Calculated properties

We ran DFT (r2SCAN) on CrNi6Ge (P4/mmm, #123) and found that its total magnetic moment per atom is 0.31 μ_B/atom.
We ran DFT (PBEsol) on BiCo2F9 (P321, #150) and found that its total magnetic moment per atom is 0.63 μ_B/atom.